Calculations on the reaction Zr(CH3)3* + F* → Zr vacancy + ZrF(CH3)3(g) at a top Zr atom (originally bonded to 6 F; already out on the surface, 6.4 Å from its lattice site) on fluorine-terminated m-ZrO2(-111) with a F surface density of 18.0 nm⁻² (in a rebuilt form of the surface, 1.33 nm² cell) with rev-vdW-DF2//r²SCAN+rVV10 (remark: not checked against measurements; the last uptake includes an O atom's return to its site; the surface has many rebuilt forms, and lower ones may exist; the surface is metastable, as it has a lower form) yield an energy required for desorption of the etch product of 1.86 eV.